Computed values

At the DFT-HSE06 level, Zr2Cu4ZnAl [P-3m1] shows a density of states within about 0.2 eV of the Fermi energy of 0.300 states/eV per atom.